## AlCr2Fe (Pmmm, orthorhombic), -1.2% equibiaxial strain in (001)
optB88-vdW+SOC results
remark: doubtful: the run may have ended in a false, metastable or unconverged electronic or spin state
density of electronic states g(E) within roughly 0.2 eV on either side of the Fermi level: 1.028 states/eV per atom
largest local spin magnetic moment μ_spin: 0.527 μB
magnitude of the largest atomic orbital magnetic moment: 0.014 μB

## Al3NiRu2 (P4/mmm, tetragonal), with the lattice vectors of Ru2RhAl3
optB88-vdW results
density of electronic states g(E) within roughly 0.2 eV on either side of the Fermi level: 0.563 states/eV per atom

## CMoNNb (R3m, rhombohedral), under an applied pressure of 10 GPa
rMS-RPBEl results
density of electronic states g(E) within roughly 0.2 eV on either side of the Fermi level: 0.364 states/eV per atom
average v_F: 5.564 10⁵ m/s

## Cu4Ge2Ti3 (P-62m, hexagonal)
DFT-PBEsol results
density of electronic states g(E) within roughly 0.2 eV on either side of the Fermi level: 0.480 states/eV per atom
Hill shear modulus: 79.62 GPa
Young's modulus E in the Hill approximation: 204.1 GPa
single-crystal elastic constant C11: 251.8 GPa
single-crystal elastic constant C12: 95.01 GPa
single-crystal elastic constant C13: 121.5 GPa